First-principles data

According to DFT (LDA), HgCdSeTe (R3m) has a calculated band-gap energy of 0.0 eV.
According to mBJ, Na₂Bi₂S₃Se (Imm2) (+0.8% [001] uniaxial strain) (remark: doubtful: the k-points may have missed a band edge, or a crossing of bands) has a calculated band-gap energy of 1.2 eV.
According to HSE06@PBE, Cd₃STe₂ (Cm) ((001) biaxial strain, ε = +2.4%) has a calculated band-gap energy of 0.8 eV.
At the WC level, intermetallic CoNi₂Cu (R3m) shows a calculated band-gap energy of 0.0 eV.